MoTa in P4/nmm, m/n superlattice, m = 4, n = 4 | EAM (force field) | volume per atom 16.7 Å^3/atom